GeSi7 (C2/m)
functional: HSEsol
density of electronic states g(E) within roughly 0.4 eV on either side of the Fermi level: 0.369 states/eV per atom

Ti3InAl2 (P4/mmm), Mo substituting for Ti (next to 8 Al and 4 Ti), 1 in 12
functional: DFT-HSE06
density of electronic states g(E) within roughly 0.4 eV on either side of the Fermi level: 0.488 states/eV per atom

Pd8Pt2Rh (No. 12)
functional: SOGGA
density of electronic states g(E) within roughly 0.4 eV on either side of the Fermi level: 1.705 states/eV per atom

cubic Al3Zr
functional: DFT-PBEsol
density of electronic states g(E) within roughly 0.4 eV on either side of the Fermi level: 0.451 states/eV per atom

ZnCuPtY3Mg3 (No. 143)
functional: DFT-r2SCAN
density of electronic states g(E) within roughly 0.4 eV on either side of the Fermi level: 0.737 states/eV per atom

BiRhBa2N (No. 123)
functional: DFT-PBEsol
density of electronic states g(E) within roughly 0.4 eV on either side of the Fermi level: 0.469 states/eV per atom

Ni3YSi3 (No. 139)
functional: DFT-r2SCAN
density of electronic states g(E) within roughly 0.4 eV on either side of the Fermi level: 0.349 states/eV per atom

Fe5Co6Al (Immm)
functional: DFT-HSE06
density of electronic states g(E) within roughly 0.4 eV on either side of the Fermi level: 0.118 states/eV per atom
spin polarization near the Fermi level: 91.75 %
max. atomic spin moment ms: 3.253 Bohr magnetons

NbTa2SiC4 (No. 156), Ge at the C position (next to 1 Nb and 3 Ta), 1 of 16 replaced
functional: r2SCAN+SOC
density of electronic states g(E) within roughly 0.4 eV on either side of the Fermi level: 0.362 states/eV per atom

AlCoIrTa (No. 99)
functional: AM05
density of electronic states g(E) within roughly 0.4 eV on either side of the Fermi level: 0.642 states/eV per atom

CoV7 (No. 229)
functional: optB88-vdW
density of electronic states g(E) within roughly 0.4 eV on either side of the Fermi level: 1.357 states/eV per atom

RuScK2O6 (No. 225), Lu at the Sc position, 1 of 4 replaced
functional: DFT-PBEsol
density of electronic states g(E) within roughly 0.4 eV on either side of the Fermi level: 0.392 states/eV per atom